## CrZrF6 (I4/mmm), Cr and Zr on each other's sites, charge: 0
r2SCAN+U results
energy to exchange two nearby atoms: 2.44 eV

## L10 CoPt (P4/mmm), Co and Pt on each other's sites, charge: 0
r2SCAN results
energy to exchange two nearby atoms: 0.51 eV

## AlB2-type MnB₂ (P6/mmm), B_Mn–Mn_B double antisite, charge: 0
r2SCAN results
remark: ends as another defect, in which an exchanged atom lies far from the site that it was given
energy to exchange two nearby atoms: 6.02 eV

## ordered Sn₀.₂₅Ge₀.₇₅O₂ (Immm), Ge_Sn–Sn_Ge double antisite, charge: 0
r2SCAN results
energy to exchange two nearby atoms: -0.26 eV

## Nb₇B₄C₄ (Immm), B_Nb–Nb_B double antisite, charge: 0
r2SCAN results
energy to exchange two nearby atoms: 11.19 eV

## Ba₂ZnO₃ (C2/c), Ba_Zn–Zn_Ba double antisite, charge: 0
r2SCAN results
remark: ends as another defect, in which an exchanged atom lies far from the site that it was given
energy to exchange two nearby atoms: 3.14 eV

## SrCaPdO3 (C2/m), Ca and Sr on each other's sites, charge: 0
r2SCAN results
energy to exchange two nearby atoms: 0.06 eV

## Ca3Mn2O7 (Cmc21), Ca and Mn on each other's sites, charge: 0
r2SCAN+U results
energy to exchange two nearby atoms: 3.95 eV

## Mn2VAl (Fm-3m), Al and V on each other's sites, charge: 0
r2SCAN results
energy to exchange two nearby atoms: 0.29 eV

## La₄SiAs₂Se (P2/m), As_Si–Si_As double antisite, charge: 0
r2SCAN+rVV10 results
energy to exchange two nearby atoms: -0.09 eV

## SrAg₂Si₂ (I4/mmm), Ag_Si–Si_Ag double antisite, charge: 0
r2SCAN results
energy to exchange two nearby atoms: 0.74 eV

## wurtzite InSb, In_Sb–Sb_In double antisite, charge: 0
r2SCAN+rVV10 results
energy to exchange two nearby atoms: 1.79 eV

## SiB₃ (Imma), B_Si–Si_B double antisite, charge: 0
r2SCAN results
energy to exchange two nearby atoms: 0.91 eV

## chalcopyrite GaAs₀.₅P₀.₅ (I4̄2d), As_Ga–Ga_As double antisite, charge: 0
r2SCAN results
energy to exchange two nearby atoms: 2.84 eV

## ThGe₂ (Cmcm), Ge_Th–Th_Ge double antisite, charge: 0
r2SCAN results
energy to exchange two nearby atoms: 2.94 eV

## Ba₇SrTi₈O₂₄ (I4mm), Ba_Sr–Sr_Ba double antisite, charge: 0
r2SCAN results
energy to exchange two nearby atoms: -0.01 eV

## Y₄Cu₇O₁₆ (P1̄), Cu_Y–Y_Cu double antisite, charge: 0
r2SCAN results
remark: ends as another defect, in which an exchanged atom lies far from the site that it was given
energy to exchange two nearby atoms: 0.64 eV

## Sr₄MnTiO₈ (Cmmm), Mn_Ti–Ti_Mn double antisite, charge: 0
r2SCAN+U results
energy to exchange two nearby atoms: 0.25 eV

## LaNiO₂ (P4/mmm), La_Ni–Ni_La double antisite, charge: 0
r2SCAN+U results
remark: ends as another defect, in which an exchanged atom lies far from the site that it was given
energy to exchange two nearby atoms: 2.83 eV

## La5Si3 (I4/mcm), La and Si on each other's sites, charge: 0
r2SCAN results
energy to exchange two nearby atoms: 2.84 eV

## beta-V₄As₃, paired As-on-V and V-on-As antisites, charge: 0
r2SCAN results
energy to exchange two nearby atoms: 4.60 eV

## stannite Cu₂HgSnTe₄, Cu_Hg–Hg_Cu double antisite, charge: 0
r2SCAN+rVV10 results
energy to exchange two nearby atoms: 0.17 eV

## Ti₁₀Ga₆C (P3̄1m), Ga_Ti–Ti_Ga double antisite, charge: 0
r2SCAN results
energy to exchange two nearby atoms: 2.02 eV

## TaSe₃ (P2₁/m), Se_Ta–Ta_Se double antisite, charge: 0
r2SCAN+rVV10 results
remark: ends as another defect, in which an exchanged atom lies far from the site that it was given
energy to exchange two nearby atoms: 4.67 eV

## ordered In₀.₅Al₀.₅P (I4̄2d), Al_In–In_Al double antisite, charge: 0
r2SCAN results
energy to exchange two nearby atoms: 0.18 eV

## Zn₄V₂O₉ (P2₁), paired V-on-Zn and Zn-on-V antisites, charge: 0
r2SCAN results
energy to exchange two nearby atoms: 1.98 eV

## NdRhIn₅ (P4/mmm), In_Rh–Rh_In double antisite, charge: 0
r2SCAN results
energy to exchange two nearby atoms: 2.50 eV

## Ti8GeSi7 (P-1), Ge and Si on each other's sites, charge: 0
r2SCAN results
energy to exchange two nearby atoms: -0.01 eV

## Cd₂OS (I4̄2d), O_S–S_O double antisite, charge: 0
r2SCAN results
energy to exchange two nearby atoms: 0.32 eV

## hexagonal Ga₂S₃ (P6₁), Ga_S–S_Ga double antisite, charge: 0
r2SCAN results
remark: ends as another defect, in which an exchanged atom lies far from the site that it was given
energy to exchange two nearby atoms: 4.06 eV

## zinc-blende ZnSe (F4̄3m), Se_Zn–Zn_Se double antisite, charge: 0
r2SCAN results
energy to exchange two nearby atoms: 6.62 eV

## full-Heusler Co₂VGa, paired Ga-on-V and V-on-Ga antisites, charge: 0
r2SCAN results
energy to exchange two nearby atoms: 1.39 eV